Simulation summary

1. monoclinic Ta4CSe5 (space group #12): r²SCAN formation energy -0.87 eV/atom
2. MnSc3Hf3N8 (space group R-3m): r²SCAN formation energy -1.78 eV/atom
3. tetragonal Ca2MnPd4As3 (space group #115): r²SCAN formation energy -0.77 eV/atom
4. monoclinic LaAg3In2 (space group #12): r²SCAN formation energy -0.33 eV/atom
5. monoclinic K3Sc2CrSe6 (space group #12): r2SCAN+rVV10 formation energy -1.62 eV/atom
6. monoclinic Rb2TlAcF8 (space group #10): r²SCAN formation energy -3.17 eV/atom
7. Y5Ir4Ge10 (space group P4/mbm): r²SCAN formation energy -0.84 eV/atom
8. tetragonal SrNi2SnSb (space group #129): r²SCAN formation energy -0.53 eV/atom
9. trigonal LiBaHgF6 (space group #149): r²SCAN formation energy -2.60 eV/atom
10. triclinic C6H7N3OS (space group #2): r2SCAN+rVV10 formation energy -0.14 eV/atom
11. rhombohedral Y8PtAs3Te4 (space group #166): r2SCAN+rVV10 formation energy -1.67 eV/atom
12. monoclinic Ba8PtAgAu2 (space group #10): r²SCAN formation energy -0.50 eV/atom
13. trigonal KAgNpBr6 (space group #163): r2SCAN+rVV10 formation energy -1.45 eV/atom
14. orthorhombic TaMnRuPt (space group #47): r²SCAN formation energy -0.51 eV/atom
15. rhombohedral Fr2LiRh3F12 (space group #166): r²SCAN formation energy -2.28 eV/atom
16. tetragonal LaAgSbF (space group #129): r²SCAN formation energy -1.99 eV/atom
17. Cs2CdNp2S6 (space group C2/m): r2SCAN+rVV10 formation energy -1.59 eV/atom
18. monoclinic LiY2AgSe4 (space group #10): r²SCAN formation energy -1.68 eV/atom
19. monoclinic Na3Ca2PuO6 (space group #12): r²SCAN formation energy -2.69 eV/atom
20. orthorhombic Pd5Bi2 (space group #66): r²SCAN formation energy -0.23 eV/atom
21. orthorhombic HgAuUTe3 (space group #63): r2SCAN+rVV10 formation energy -0.48 eV/atom
22. monoclinic Ca3MoO6 (space group #12): r²SCAN formation energy -2.90 eV/atom
23. C2HO2Br3 (space group C2/c): r2SCAN+rVV10 formation energy -0.43 eV/atom
24. orthorhombic TlZnMoF6 (space group #74): r2SCAN+U formation energy -2.55 eV/atom